Computed values

Task: estimate the r²SCAN+SOC result for a neutral vacant Al site (7-fold site) in SrCu₂Al₃ in Cmcm, no. 63 (periodic cell with 24 atoms).
Answer: density of states within about 0.4 eV of the Fermi level 0.301 states/eV per atom